DFT results

MgWSiO$_6$ [P312, No. 149]; r2SCAN; ΔH$_f$: -2.58 eV/atom
molybdenum carbide MoC$_2$ [P6$_3$/mmc, No. 194]; r2SCAN+D4; ρ$_{calc}$: 7.00 g/cc; decomposition energy ΔE$_d$ (compound minus competing phases): 931 meV/atom; N(E$_F$): 0.44 per eV per atom